Computed values

LDA run on AlCu in P-1 finished: near-Fermi-level density of states (DOS, window half-width ≈ 0.2 eV) = 0.214 states/eV per atom
PBE run on SrCuZnGe2 in I-4m2, -0.75% biaxial strain in the (001) plane finished: near-Fermi-level density of states (DOS, window half-width ≈ 0.2 eV) = 0.233 states/eV per atom, energy relative to the unstrained structure = 0.802 meV atom⁻¹, average in-plane stress (tensile positive) = -0.932 GPa
PBE run on Mo4Ti in R-3m finished: near-Fermi-level density of states (DOS, window half-width ≈ 0.2 eV) = 0.898 states/eV per atom
PBE run on TaWS2Se2 in P-6m2, -0.8% uniaxial strain along [11-20] finished: near-Fermi-level density of states (DOS, window half-width ≈ 0.2 eV) = 0.447 states/eV per atom
LDA run on Be2CoHf in Fm-3m finished: near-Fermi-level density of states (DOS, window half-width ≈ 0.2 eV) = 0.448 states/eV per atom, ⟨vF⟩ = 4.332 10⁵ m/s
r2SCAN run on Mo3N2Ti in Imm2 finished: near-Fermi-level density of states (DOS, window half-width ≈ 0.2 eV) = 0.364 states/eV per atom
PBEsol run on ordered Cr2Ga0.5Al0.5C in P-6m2, +1% biaxial strain in the (0001) plane finished: near-Fermi-level density of states (DOS, window half-width ≈ 0.2 eV) = 0.878 states/eV per atom
PBE run on CuInO2 (copper indium oxide) in P4mm, at 6 GPa finished: near-Fermi-level density of states (DOS, window half-width ≈ 0.2 eV) = 0.283 states/eV per atom, ⟨vF⟩ = 5.860 10⁵ m/s